## Mg2Mn3O8 in No. 186
Boltzmann equation in r2SCAN+U results
share of the lattice thermal conductivity that is tunnelling between modes at 300 K by the Boltzmann equation in r2SCAN+U: 2.21 %
mean width of the phonons, as a share of their frequency, in r2SCAN+U at 300 K: 0.8 %